Calculated properties

Formula; Case; Theory; Remark; Result
2×1 reconstruction of the clean Si(001) surface; "reaction Si2H6(g) → Si2H5* + H* (dissociative adsorption; Si2H5 goes to the Si atom and H to the As atom) at the two atoms of one dimer (bare Si and bare As), 2.36 nm² slab cell"; RPBE//r2SCAN+rVV10; not checked against measurements; adsorption energy before reaction (negative if bound) 0.13 eV
Si(100)-(2×1), with one Cl on each dimer atom; "etch step (*Ge)(*Si)SiCl2 + HCl(g) → (*Si)SiCl3 + *GeH (HCl breaking the Si-Ge back bond; once the site has reacted with 1 Cl2; Ge in place of one of the site's Si neighbours), 1.18 nm² cell"; RPBE//r2SCAN+rVV10; "not checked against measurements; includes the strain of a crowded layer"; "adsorption energy before reaction (negative if bound) 0.20 eV; reaction energy (from the separated reactants to the product) -0.04 eV"
otherwise H-covered Ge(001)-2×1; "reaction C2H2(g) → C2H2* (addition to dangling bonds; one C atom bonds to each site) at the two atoms of one dimer (bare Ge and bare Ge), 2.56 nm² cell"; RPBE//r2SCAN+rVV10; not checked against measurements; "adsorption energy before reaction (negative if bound) -0.02 eV; reaction energy (from the separated reactants to the product) -1.36 eV"
α-cristobalite SiO₂(101) terminated by 4.9 non-geminal single silanol groups per nm²; "reaction O-Hf(C5H5)(NMe2)2* + H2O → O-Hf(C5H5)(NMe2)(OH)* + HNMe2 (co-reactant's ligand exchange; following O-H* + HfCp(NMe2)3 → O-Hf(C5H5)(NMe2)2* + HNMe2; the grafted Hf is bonded to one O of the surface), 1.63 nm² slab cell"; ωB97M-V//r2SCAN+rVV10; not checked against measurements; "adsorption energy before reaction (negative if bound) -0.70 eV; reaction energy (from the separated reactants to the separated products) -0.66 eV; reaction energy (from the separated reactants to the adsorbed products, before desorption) -1.05 eV; desorption energy of the gaseous product 0.39 eV"
otherwise clean GaAs(001) with the β2(2×4) reconstruction; "reaction H2(g) + CH3* → H* + CH4(g) (exchange with a surface group; the molecule's H atom bonds to the surface group's C atom, and the rest of the molecule stays on the surface) at a surface Ga atom at the trench's edge, neighbouring As capped by H, 2.55 nm² simulation cell"; rev-vdW-DF2//r2SCAN+rVV10; not checked against measurements; "adsorption energy before reaction (negative if bound) -0.06 eV; reaction energy (from the separated reactants to the separated products) -0.24 eV; reaction energy (from the separated reactants to the adsorbed products, before desorption) -0.41 eV; desorption energy of the gaseous product 0.17 eV"
clean (001)-oriented Si₀.₇₅Ge₀.₂₅ surface with a 2×1 surface unit cell; reaction GeH4(g) → GeH3* + H* (dissociative adsorption) at the two atoms of one dimer (bare Si and bare Si), 2.41 nm² slab cell; RPBE//r2SCAN+rVV10; "not checked against measurements; one random arrangement of the alloy"; "adsorption energy before reaction (negative if bound) 0.07 eV; reaction energy (from the separated reactants to the product) -1.75 eV"
hydroxylated α-Al2O3(0001), with 15.3 bridging OH per nm²; "reaction O-SiMe2(NMe2)* + H2O → O-SiMe2(OH)* + HNMe2 (co-reactant's ligand exchange; following O-H* + SiMe2(NMe2)2 → O-SiMe2(NMe2)* + HNMe2; the grafted Si is bonded to one O of the surface), 1.37 nm² cell"; ωB97M-V//r2SCAN+rVV10; not checked against measurements; "adsorption energy before reaction (negative if bound) -0.61 eV; reaction energy (from the separated reactants to the separated products) -0.31 eV; reaction energy (from the separated reactants to the separated products, at the best site found) -0.49 eV; reaction energy (from the separated reactants to the adsorbed products, before desorption) -0.86 eV; desorption energy of the gaseous product 0.55 eV"
α-AlF3(11-20); ligand transfer F* + TiCl4 → Cl* + TiFCl3, which hands Cl to a top Al atom (originally bonded to 5 F), 1.39 nm² cell; HSE06-D3(BJ)//r2SCAN+rVV10; "not checked against measurements; a ligand has nearly transferred in the adsorbed state"; adsorption energy before reaction (negative if bound) -1.48 eV
MgCl₂(10-14) slab; ligand transfer Cl* + HCOOH → HCOO* + HCl, which hands HCOO to a top Mg atom (originally bonded to 5 Cl), lateral cell area of 1.56 nm²; r2SCAN+rVV10; not checked against measurements; "adsorption energy before reaction (negative if bound) -1.09 eV; reaction energy (from the separated reactants to the separated products) 0.00 eV; reaction energy (from the separated reactants to the adsorbed products, before desorption) -0.38 eV; desorption energy of the gaseous product 0.38 eV; reaction energy (from the separated reactants to the separated products, in the surface's lowest form found) -0.17 eV"
β-Si₃N₄(0001) with NH₂ and NH coverages of 6.0 and 6.0 nm⁻²; etch step (*N)2(*NH)Si(OH) + H2O(g) → (*N)2Si(OH)2···*NH2 (H2O adding across the Si-N back bond (to *NH)), periodic slab with a lateral area of 1.50 nm²; RPBE//r2SCAN+rVV10; not checked against measurements; "adsorption energy before reaction (negative if bound) -0.25 eV; reaction energy (from the separated reactants to the product) 1.73 eV"
Cl-covered Si(001)-2×1; "reaction H2(g) + Cl* → H* + HCl(g) (exchange with a surface group; the two bonds swap partners) at a surface Ge atom next to Ge, 2.36 nm² cell"; RPBE//r2SCAN+rVV10; not checked against measurements; "adsorption energy before reaction (negative if bound) 0.01 eV; reaction energy (from the separated reactants to the separated products) 0.29 eV; reaction energy (from the separated reactants to the adsorbed products, before desorption) 0.31 eV; desorption energy of the gaseous product -0.01 eV"
Mo(110) surface, no adsorbates or surface termination groups; reaction SiCl4 → SiCl3* + Cl* (dissociative adsorption), 1.12 nm² slab cell; RPBE//r2SCAN+rVV10; not checked against measurements; "adsorption energy before reaction (negative if bound) 0.54 eV; reaction energy (from the separated reactants to the product, at the best site found) -2.01 eV"
fluorinated m-HfO₂(-111) with 18.3 F/nm²; etch step *HfF5 + HCl(g) → *HfF5-Cl + H (on 1 F) (HCl splitting its H-Cl bond), lateral cell area of 1.31 nm²; rev-vdW-DF2//r2SCAN+rVV10; "not checked against measurements; the surface is metastable, as it has a lower form"; adsorption energy before reaction (negative if bound) -0.25 eV
otherwise H-covered 4H-SiC(0001); reaction SiH2(g) + CH3* → CH2(SiH3)* (insertion in a surface bond) at a surface Si atom, a neighbouring Si bears H, 0.98 nm² cell; ωB97M-V//r2SCAN+rVV10 with a CCSD(T) cluster correction; "not checked against measurements; a structure isn't fully relaxed"; "adsorption energy before reaction (negative if bound) -0.23 eV; reaction energy (from the separated reactants to the product) -2.34 eV"
clean Ge₀.₈₇₅Sn₀.₁₂₅(001)-(2×1) surface of a layer commensurate with the germanium lattice (−1.9% in-plane strain); reaction AsH3(g) → AsH2* + H* (dissociative adsorption) at the two atoms of one dimer (bare Ge and bare Ge), 2.56 nm² slab cell; HSE06-D3(BJ)//r2SCAN+rVV10; "not checked against measurements; one random arrangement of the alloy"; "adsorption energy before reaction (negative if bound) -0.93 eV; reaction energy (from the separated reactants to the product) -1.79 eV"
bare anatase TiO2(101); etch step ClF3(g) → ClF2 (on 1 O) + F (on 1 Ti) (ClF3 breaking its Cl-F bond), 1.16 nm² cell; RPBE//r2SCAN+rVV10; not checked against measurements; "adsorption energy before reaction (negative if bound) -0.23 eV; reaction energy (from the separated reactants to the product) -0.45 eV"
bare Ru(0001); etch step NF3(g) → F (on 2 Ru) + 2 F (each on 3 Ru) + N (on 1 Ru) (NF3 breaking its N-F bond), 1.01 nm² cell; rev-vdW-DF2//r2SCAN+rVV10; not checked against measurements; "adsorption energy before reaction (negative if bound) -0.46 eV; reaction energy (from the separated reactants to the product) -6.64 eV"
HfF₄(-111) slab; ligand transfer F* + Hhfac → hfac* + HF, which hands hfac to a top Hf atom (originally bonded to 6 F), lateral cell area of 1.78 nm²; ωB97M-V//r2SCAN+rVV10; not checked against measurements; "adsorption energy before reaction (negative if bound) -1.13 eV; reaction energy (from the separated reactants to the separated products) -0.65 eV; reaction energy (from the separated reactants to the adsorbed products, before desorption) -1.16 eV; desorption energy of the gaseous product 0.51 eV"
hydroxylated monoclinic ZrO2(001), with 7.5 bridging OH per nm²; reaction O-H* + AlMe2Cl → O-AlMeCl* + CH4 (first ligand exchange), 1.07 nm² cell; RPBE//r2SCAN+rVV10; not checked against measurements; "adsorption energy before reaction (negative if bound) -0.69 eV; reaction energy (from the separated reactants to the separated products) -1.50 eV; reaction energy (from the separated reactants to the separated products, at the best site found) -2.64 eV; reaction energy (from the separated reactants to the adsorbed products, before desorption) -1.35 eV; desorption energy of the gaseous product -0.15 eV"
amorphous InGaZnO4 with 6.9 OH per nm²; "reaction O-Mg(C5H5)* + H2O → O-Mg(OH)* + CpH (co-reactant's ligand exchange; following O-H* + MgCp2 → O-Mg(C5H5)* + CpH; the grafted Mg is bonded to one O and one OH of the surface), 1.16 nm² cell"; RPBE//r2SCAN+rVV10; "not checked against measurements; one patch of a glass that a learned potential made"; "adsorption energy before reaction (negative if bound) -0.05 eV; reaction energy (from the separated reactants to the separated products) -0.02 eV; reaction energy (from the separated reactants to the separated products, at the best site found) -0.80 eV; reaction energy (from the separated reactants to the adsorbed products, before desorption) -0.18 eV; desorption energy of the gaseous product 0.16 eV"